Simulation summary

gaseous NbF5(OMe2)⁺, doublet, in loosely held pieces, cation of: (dimethyl ether)pentafluoroniobium by ωB97X-D3(BJ) -> Hirshfeld charge on the Nb atom 1.19 e, least positive Hirshfeld charge on one F atom -0.29 e, most positive Hirshfeld charge on one F atom -0.19 e, Hirshfeld spin population on the Nb atom 0.00, Hirshfeld spin population on each F atom 0.00
gaseous NbF5(PMe3)⁻, doublet, anion of: pentafluoro(trimethylphosphine)niobium by ωB97X-D3(BJ) -> Hirshfeld charge on the Nb atom 0.67 e, least positive Hirshfeld charge on one F atom -0.40 e, most positive Hirshfeld charge on one F atom -0.32 e, Hirshfeld charge on the trimethylphosphine ligand 0.13 e, Hirshfeld spin population on the Nb atom 0.77, lowest Hirshfeld spin population on one F atom 0.00